DFT results

Sr6Ga9Al14Zn (#21) by DFT (r2SCAN) => density of states within about 0.4 eV of the Fermi energy 0.227 states/eV per atom
MgScZnIn (F-43m), (110) surface, 12.0 Å film by HISS (remark: doubtful: it includes the strain energy of another functional's geometry) => γ_surf 0.93 J/m^2
AgBC4P4 (#215) by DFT (r2SCAN) => arithmetic mean of the Voigt and Reuss shear moduli 2.10 GPa, VRH Young's modulus 6.16 GPa, elastic stiffness coefficient c11 31.39 GPa, elastic stiffness coefficient c12 28.20 GPa, elastic stiffness coefficient c44 2.54 GPa, Voigt-Reuss-Hill Poisson ratio ν_VRH 0.465
MnCr2SnO6 (#146), nickel substitutional on chromium (NiCr) (site 2 of 2), sublattice concentration 1/8 by DFT (r2SCAN) => calculated HOMO-LUMO gap 0.000 eV